1. bixbyite In2O3, V(O)–N(O) pair, N↑ − N↓ equivalent to 0 μB at q = +3 and 1 μB at q = +2, higher-lying local minimum at q = +2: HISS (remark: one charge is never the lowest (negative U); the pair isn't bound at some charges; the host also self-traps holes; such barriers missed their lab check, and real ones can be far lower) classical capture barrier from the configuration-coordinate curves (hole capture at charge +2) 1.48 eV
2. diamond (C), S(C)–Al(C) pair, charge 0, spin 1/2, about Cs symmetry, nucleus: C with 4 C at 1.48 to 1.55 Å, 2.64 Å from the atom with the most spin, mean of 2 alike: DD-PBE0 on HSE06 geometries isotropic ¹³C hyperfine coupling a 8.60 MHz, axial ¹³C hyperfine coupling b (A∥ = a + 2b) 2.84 MHz, net spin on the atom (in its Voronoi cell) 0.024 electrons
3. gaseous ZrCl3(NMe2), name: trichloro(dimethylamido)zirconium: CCSD(T)//ωB97X-D3(BJ) (remark: not checked against measurements; a structure keeps a stray imaginary mode) adiabatic ionization energy 8.69 eV
4. near-interfacial V_O defect with one S atom added, a-SiO2 on a-InGaZnO4, 1.3 Å into the a-InGaZnO4 from interface 1: HISS (remark: one site in one model; a lower structure may be missing; the passivant doesn't stay bonded at the defect; includes a wider rearrangement of the stack; an unsure charge correction; its depth differs with its charge; not checked against measurements) binding energy (positive if bound) relative to a free S atom (Fermi level at the VBM of amorphous InGaZnO4) 12.81 eV, binding energy (positive if bound) relative to a free S atom (Fermi level at mid-gap of amorphous InGaZnO4) 5.70 eV